Relaxed structures from a DFT study of the gas-phase ligand exchange Pt(acac)2 + BCl3 → Pt(acac)Cl + BCl2OC(CH3)(CHC(CH3)(O)); acac: acetylacetonate

They can include metastable forms and fragments. Learned potentials proposed many of the starting structures.

The products' complex (1 B, 10 C, 3 Cl, 14 H, 4 O and 1 Pt atoms, singlet), relaxed in ωB97X-D3(BJ):
33
pbc="F F F"
Pt -1.481 0.39 -0.481
C -0.7 -3.78 -1.083
H -0.343 -3.994 -0.065
H -1.741 -4.133 -1.143
H -0.09 -4.326 -1.814
C -0.679 -2.29 -1.314
O -1.304 -1.617 -0.433
C -0.001 -1.765 -2.428
H 0.492 -2.477 -3.089
C 0.063 -0.409 -2.794
C 0.793 -0.01 -4.051
H 1.283 -0.863 -4.539
H 0.074 0.446 -4.748
H 1.541 0.759 -3.807
O -0.45 0.576 -2.168
C 1.791 -0.772 1.195
H 1.335 -1.182 0.279
H 2.737 -0.282 0.933
H 1.964 -1.606 1.889
C 0.818 0.19 1.787
O -0.164 -0.357 2.445
C 0.932 1.566 1.658
H 1.756 2.007 1.101
C -0.025 2.379 2.27
C 0.044 3.865 2.295
H 0.021 4.209 3.341
H 0.943 4.237 1.79
H -0.852 4.248 1.785
O -1.033 1.864 2.901
Cl -2.005 -0.15 4.418
B -1.327 0.429 2.854
Cl -2.675 0.191 1.492
Cl -1.716 2.658 -0.475

An intermediate (1 B, 10 C, 3 Cl, 14 H, 4 O and 1 Pt atoms, singlet), relaxed in ωB97X-D3(BJ):
33
pbc="F F F"
Pt 0.485 0.757 -0.954
C 2.39 1.644 2.793
H 3.388 1.218 2.985
H 2.487 2.694 2.491
H 1.808 1.564 3.724
C 1.742 0.839 1.705
O 1.563 1.421 0.614
C 1.329 -0.512 2.027
H 1.027 -0.651 3.068
C 1.369 -1.651 1.277
C 0.815 -2.941 1.812
H 1.624 -3.686 1.874
H 0.343 -2.818 2.795
H 0.073 -3.327 1.095
O 1.877 -1.813 0.066
C -2.314 -0.223 -3.983
H -1.86 0.353 -4.804
H -3.407 -0.148 -4.045
H -2.006 -1.271 -4.111
C -1.779 0.291 -2.672
O -0.514 0.179 -2.554
C -2.659 0.831 -1.719
H -3.716 0.849 -1.979
C -2.302 1.353 -0.468
C -3.364 1.906 0.448
H -3.133 2.959 0.671
H -3.339 1.355 1.401
H -4.368 1.836 0.011
O -1.119 1.421 0.012
Cl 4.245 -0.462 0.507
B 3.055 -1.317 -0.586
Cl 2.417 -0.012 -1.942
Cl 3.844 -2.636 -1.556

The reactants' complex (1 B, 10 C, 3 Cl, 14 H, 4 O and 1 Pt atoms, singlet), relaxed in ωB97X-D3(BJ):
33
pbc="F F F"
Pt 0.082 -0.395 -0.111
C 0.597 -4.259 1.529
H 1.181 -4.64 2.377
H -0.465 -4.511 1.672
H 0.93 -4.752 0.603
C 0.734 -2.768 1.368
O 0.058 -2.296 0.387
C 1.542 -2.038 2.248
H 2.062 -2.598 3.024
C 1.731 -0.644 2.23
C 2.627 0.018 3.242
H 2.059 0.797 3.772
H 3.041 -0.698 3.963
H 3.446 0.521 2.705
O 1.199 0.168 1.405
C -1.5 3.451 -0.594
H -1.309 3.526 0.487
H -2.542 3.717 -0.812
H -0.825 4.159 -1.093
C -1.215 2.052 -1.033
O 0.019 1.565 -0.756
C -2.143 1.279 -1.658
H -3.097 1.746 -1.904
C -1.937 -0.07 -2.144
C -2.794 -0.551 -3.279
H -3.853 -0.334 -3.073
H -2.648 -1.626 -3.439
H -2.516 0.002 -4.191
O -1.099 -0.874 -1.682
Cl 2.62 1.058 -1.366
B 1.322 2.326 -1.183
Cl 0.967 3.121 -2.807
Cl 1.728 3.545 0.117
